First-principles data

Crystal; Symmetry; Case; Functional; Calculated Eg (direct) [eV]
ordered SnS0.2Se0.8(100) surface; I4/mmm; 4.2 Å film; DFT (LDA); 1.268
Sn3S4Se2; C2/m; sheet, 2 layers; HSE06@PBE; 1.641